Crystal & System & Theory & Remark & Lowest-formation-energy charge state with the Fermi level at the valence band edge of amorphous Y$_{2}$O$_{3}$ [e] & Stable charge state with the Fermi level at the conduction band minimum of a-Y$_{2}$O$_{3}$ [e] \\
\hline
interstitial H near the interface of amorphous Y2O3 on amorphous SiO2 & 5.0 Å into the amorphous Y2O3 from interface 1, bonded to 1 O at charge +2, bonded to 3 Y at charge -1 & TASK & one site in one model; shallow levels aren't counted; includes a wider rearrangement of the stack; probably a metastable form; its depth differs with its charge & 1 & -1 \\